DFT results

SrMn2C2 [I4/mmm, no. 139]; SevenNet-l3i5 (machine-learned potential); C44 22.72 GPa; Poisson's ratio (Voigt–Reuss–Hill average) 0.308; polycrystalline longitudinal sound velocity 5.500 km/s; S-wave velocity of the polycrystalline material 2.894 km/s; elastic Debye temperature θ_D 408.9 K
Rb2BaCd2Se2S2 [Cm]; HSE06 hybrid DFT; volume per atom 33.1 Å³ per atom
LaNiSi2, (11-20)-oriented slab, ~8 Å thick, indexed on the ordered crystal's axes; HISS; calculated electronic band gap 0.00 eV
In3Ga2SbAs4 [Cm, no. 8]; r2SCAN meta-GGA; volume per atom 27.3 Å³ per atom